Task: estimate the DFT (PBEsol) result for a neutral gallium-site vacancy (VGa) (site 1 of 5) in Al$_{3}$Ga$_{5}$P$_{5}$As$_{3}$ [P1, No. 1] (32-atom cell) (remark: doubtful: the moment doesn't fit the electron count, so bands are partly filled on this k-mesh).
Answer: net spin magnetisation per cell 0.556 μB and highest spin moment of any atom 0.093 μB

Q: What does DFT (LDA) give for Ag$_{2}$TeI$_{4}$ [I4/m, No. 87] (remark: doubtful)?
A: The direction-averaged hole mass m$_{h}$ (harmonic mean) is 2.813 m₀.

Q: What does DFT (PBEsol) give for Al substituting for V in YVO4 [I41/amd] (1 in 6)?
A: The net spin magnetisation per cell is 2 μB and the highest spin moment of any atom is 0.336 μB.

Q: What does DFT (LDA) give for orthorhombic CrB (100) (5.8 Å film) (remark: doubtful: it includes the strain energy of another functional's geometry)?
A: The E$_{surf}$ is 4.94 J m-2.